Computed values

Na2MnF4 (P1) was studied in r²SCAN (remark: the magnetic order is undecided), where its largest local moment equals 4.24 Bohr magnetons, its magnetization equals 0.21 T and its energy of the lowest non-ferromagnetic order relative to the ferromagnetic state equals -22 meV per magnetic atom.
Within r²SCAN+U, VK₂F₆ (C2/m, #12) (remark: the magnetic order is undecided) is found to have a largest local moment of 0.78 Bohr magnetons, a magnetization of 0.09 T and an energy of the lowest non-ferromagnetic order relative to the ferromagnetic state of 0.0 meV per magnetic atom.
Within r²SCAN, In₂Pt₃Mn₂ (Cmm2, #35) is found to have a largest local moment of 4.11 Bohr magnetons, a magnetization of 0.00 T, a magnitude of the spin polarization at the Fermi level of 0.0 % and an energy of the lowest non-ferromagnetic order relative to the ferromagnetic state of -48 meV per magnetic atom.
Within r²SCAN, HgCuF₄ (I4/mcm, #140) is found to have a largest local moment of 0.75 Bohr magnetons, a magnetization of 0.00 T and an energy of the lowest non-ferromagnetic order relative to the ferromagnetic state of -1 meV per magnetic atom.
Within r²SCAN, Ruddlesden-Popper Cu₂K₃F₇ is found to have a largest local moment of 0.74 Bohr magnetons, a magnetization of 0.00 T, a magnitude of the spin polarization at the Fermi level of 0.0 % and an energy of the lowest non-ferromagnetic order relative to the ferromagnetic state of -13 meV per magnetic atom.
Within r²SCAN+U, spinel Ni₂GeO₄ is found to have a largest local moment of 1.70 Bohr magnetons, a magnetization of 0.00 T and an energy of the lowest non-ferromagnetic order relative to the ferromagnetic state of -3 meV per magnetic atom. In experiments on it, the ordered moment is 2.2 μB (spinel, for Ni, neutron diffraction).
Within r²SCAN, NaCaMn2O4 (C2/m) (remark: the magnetic order is undecided) is found to have a largest local moment of 4.17 Bohr magnetons, a magnetization of 0.13 T, a magnitude of the spin polarization at the Fermi level of 22 % and an energy of the lowest non-ferromagnetic order relative to the ferromagnetic state of -19 meV per magnetic atom.
Within r²SCAN+U, Ra2HfWO6 (P4/mbm) is found to have a largest local moment of 0.89 Bohr magnetons, a magnetization of 0.00 T and an energy of the lowest non-ferromagnetic order relative to the ferromagnetic state of -86.7 meV per magnetic atom.
Cm₃Pd₂Ga₅Al₄ (C2/m, #12) was studied in r²SCAN, where its largest local moment equals 6.96 Bohr magnetons, its magnetization equals 0.00 T, its magnitude of the spin polarization at the Fermi level equals 0.0 % and its energy of the lowest non-ferromagnetic order relative to the ferromagnetic state equals -11 meV per magnetic atom.
Within r²SCAN+rVV10, Mn₃Br₂Cl₅ (P-1, #2) is found to have a largest local moment of 4.33 Bohr magnetons, a magnetization of 0.00 T and an energy of the lowest non-ferromagnetic order relative to the ferromagnetic state of -4 meV per magnetic atom.
Ba2YMoO6 (Fm-3m) was studied in r²SCAN, where its largest local moment equals 0.52 Bohr magnetons, its magnetization equals 0.08 T, its magnitude of the spin polarization at the Fermi level equals 100 % and its energy of the lowest non-ferromagnetic order relative to the ferromagnetic state equals 24 meV per magnetic atom.
UY₂N₃ (Immm, #71) was studied in r²SCAN, where its largest local moment equals 1.52 Bohr magnetons, its magnetization equals 0.00 T, its magnitude of the spin polarization at the Fermi level equals 0.0 % and its energy of the lowest non-ferromagnetic order relative to the ferromagnetic state equals -44 meV per magnetic atom.
Within r²SCAN, LaAlMo2O6 (C2/m) is found to have a largest local moment of 1.01 Bohr magnetons, a magnetization of 0.00 T and an energy of the lowest non-ferromagnetic order relative to the ferromagnetic state of -234 meV per magnetic atom.
ordered W₀.₅Mo₀.₅F₃ (P2₁/c, #14) was studied in r²SCAN, where its largest local moment equals 1.68 Bohr magnetons, its magnetization equals 0.00 T and its energy of the lowest non-ferromagnetic order relative to the ferromagnetic state equals -48 meV per magnetic atom.
MnLi₂KF₆ (P2/m, #10) was studied in r²SCAN+U (remark: the magnetic order is undecided), where its largest local moment equals 4.23 Bohr magnetons, its magnetization equals 0.37 T and its energy of the lowest non-ferromagnetic order relative to the ferromagnetic state equals 0.0 meV per magnetic atom.
TcNiF₆ (P4₂nm, #102) was studied in r²SCAN, where its largest local moment equals 1.71 Bohr magnetons, its magnetization equals 0.12 T and its energy of the lowest non-ferromagnetic order relative to the ferromagnetic state equals -15.4 meV per magnetic atom.